Simulation summary

At the hybrid DFT (HSE06) level, the (Si_Hf–C_O) defect complex in baddeleyite-type HfO₂ (O sublattice position coordinated by 4 Hf atoms, mean separation 2.20 Å, total spin magnetization 1 μB (charge state +1), 0 μB (charge state 0)) (remark: it has rearranged away from the named sites; one charge is never the lowest (negative U)) shows a charge-state transition level (+/0) referenced to the VBM of 3.57 eV and a donor ionization energy (+/0) of 2.15 eV.
According to r2SCAN+rVV10, the band of the Si-O stretch of OH bonded to Al and Si (one mode per cell) at the reacting site before the step Al-O-H* + HfCl4 → Al-O-HfCl3* + HCl (earlier: AlMe3 monomer binds at O-H and loses Me as CH4, then H2O replaces the grafted group's Me with OH, releasing CH4 (twice)) on α-cristobalite SiO₂(101) surface with 4.9 single silanol groups per nm² (supercell cross-section 1.6 nm²) has an average bond length for the stretching mode of 1.690 Å and an interatomic force constant along the bond axis, from the Cartesian Hessian of 17.6 eV/Å².
According to hybrid DFT (HSE06), the (Zn_Ga–Be_Ga) defect complex in Ga1 N1 (μ_tot(q = +1) = 1 μB, μ_tot(q = 0) = 0 μB) (remark: one charge is never the lowest (negative U)) has a charge-state transition level (+/0) referenced to the VBM of 0.61 eV and a donor ionization energy (+/0) of 2.60 eV.
According to r2SCAN+rVV10, the band of the bend of SiH bonded to three Si (6 modes per cell) at the reacting site after the step Si-H* + Mo(NtBu)2(NMe2)2 → Si-Mo(NtBu)2(NMe2)* + HNMe2 on H-terminated Si(100)-(2×1) (one H per dimer atom) (supercell cross-section 1.2 nm²) (remark: not checked against measurements; the product may have lower forms) has a surface-normal component of the infrared intensity per cell of 1.0 km/mol.
At the DFT (r2SCAN) level, the (Hf_Zr–Ge_Zr) defect complex in monoclinic ZrO₂ (P2₁/c, monoclinic) (defect charge of 0) (remark: such values missed their lab check, which had only other elements) shows an initial-state Zr 3d BE shift vs. pristine bulk (one atom, 3.3 Å from defect center) of 0.06 eV, an initial-state Zr 3d BE shift vs. pristine bulk (one atom, 3.6 Å from defect center) of 0.27 eV, an initial-state Zr 3d BE shift vs. pristine bulk (one atom, 4.4 Å from defect center) of -0.02 eV, an initial-state Zr 3d BE shift vs. pristine bulk (one atom, 4.6 Å from defect center) of -0.20 eV and an initial-state Zr 3d BE shift vs. pristine bulk (one atom, 5.3 Å from defect center) of -0.18 eV.
At the r2SCAN on HSE06 geometries level, the (O_C–Mg_C) defect complex in C (Fd3̄m, cubic) (charge +2, spin 1, about C3v symmetry, nucleus: C with 4 C at 1.52 to 1.55 Å, 2.32 Å from the atom with the most spin, mean of 3 alike) shows a Voronoi spin population of the atom of 0.038 electrons.